{"compound": "GaAlSc2N4", "space_group": "C2/m", "system": "(001) in-plane biaxial strain of +2.4%, no out-of-plane cell relaxation", "method": "r2SCAN", "energy relative to the unstrained structure [meV atom⁻¹]": 18.51, "average in-plane stress (tensile positive) [GPa]": 11.50}
{"compound": "KB3S5", "space_group": "P1", "system": "+1.2% [010] uniaxial strain", "method": "r2SCAN", "energy relative to the unstrained structure [meV atom⁻¹]": 1.203, "σ (uniaxial, tension positive) [GPa]": 1.544}
{"compound": "Bi3AgS6", "space_group": "P-1", "system": "under uniaxial strain of +1.6% in the [010] direction, other dimensions fixed", "method": "r2SCAN", "energy relative to the unstrained structure [meV atom⁻¹]": 2.200, "σ (uniaxial, tension positive) [GPa]": 1.768}
{"compound": "Sn3GeSi", "space_group": "R3m", "system": "+3.6% shear strain between [1-100] and [0001]", "method": "r2SCAN", "energy relative to the unstrained structure [meV atom⁻¹]": 3.518, "shearing stress (τ) [GPa]": 1.052}
{"compound": "InAlN2", "space_group": "I-42d", "system": "-1% uniaxial strain along [001]", "method": "SevenNet-0 (machine-learned potential)", "energy relative to the unstrained structure [meV atom⁻¹]": 0.442, "σ (uniaxial, tension positive) [GPa]": -1.065}
{"compound": "zinc-blende AlAs", "space_group": "F-43m", "system": "-1.5% [110] uniaxial strain", "method": "r2SCAN", "energy relative to the unstrained structure [meV atom⁻¹]": 1.945, "σ (uniaxial, tension positive) [GPa]": -1.830}
{"compound": "TeO3", "space_group": "R-3c", "system": "+3% [0001] uniaxial strain", "method": "r2SCAN", "energy relative to the unstrained structure [meV atom⁻¹]": 7.088, "σ (uniaxial, tension positive) [GPa]": 6.842}
{"compound": "GaAlAs2", "space_group": "P3m1", "system": "+1.5% biaxial strain in the (0001) plane, other dimensions held", "method": "PET-MAD-S 1.6 (machine-learned potential)", "energy relative to the unstrained structure [meV atom⁻¹]": 5.300, "average in-plane stress (tensile positive) [GPa]": 2.396}
{"compound": "MoW4Ta2", "space_group": "R-3m", "system": "+1.6% [0001] uniaxial strain", "method": "PET-MAD-S 1.6 (machine-learned potential)", "energy relative to the unstrained structure [meV atom⁻¹]": 3.148, "σ (uniaxial, tension positive) [GPa]": 3.776}
{"compound": "graphite (C)", "space_group": "P63/mmc", "system": "+1.2% shear deformation between [11-20] and [0001]", "method": "rVV10", "energy relative to the unstrained structure [meV atom⁻¹]": 0.018, "shearing stress (τ) [GPa]": 0.055}
{"compound": "NbO", "space_group": "Pm-3m", "system": "under uniaxial strain of +1% in the [111] direction, other dimensions fixed", "method": "PET-MAD-S 1.6 (machine-learned potential)", "energy relative to the unstrained structure [meV atom⁻¹]": 1.302, "σ (uniaxial, tension positive) [GPa]": 3.228}
{"compound": "Sn2HfS5Se", "space_group": "Cm", "system": "under uniaxial strain of -4.5% in the [001] direction, other dimensions fixed", "method": "rVV10", "energy relative to the unstrained structure [meV atom⁻¹]": 10.21, "σ (uniaxial, tension positive) [GPa]": -3.290}
{"compound": "8H-SiC", "space_group": "P63mc", "system": "+0.5% biaxial strain in the (0001) plane", "method": "Tersoff (force field)", "energy relative to the unstrained structure [meV atom⁻¹]": 0.949, "average in-plane stress (tensile positive) [GPa]": 2.986}
{"compound": "MgHgTe2", "space_group": "P-4m2", "system": "+1% biaxial strain in the (001) plane", "method": "vdW-DF3-opt1", "energy relative to the unstrained structure [meV atom⁻¹]": 0.732, "average in-plane stress (tensile positive) [GPa]": 0.340}
{"compound": "Hg4CdSe3Te2", "space_group": "Imm2", "system": "(001) in-plane biaxial strain of +1.6%, no out-of-plane cell relaxation", "method": "r2SCAN", "energy relative to the unstrained structure [meV atom⁻¹]": 4.760, "average in-plane stress (tensile positive) [GPa]": 1.444}
{"compound": "MgGeP2", "space_group": "P-4m2", "system": "under uniaxial strain of -1.5% in the [100] direction, other dimensions fixed", "method": "PBEsol", "energy relative to the unstrained structure [meV atom⁻¹]": 2.011, "σ (uniaxial, tension positive) [GPa]": -1.976}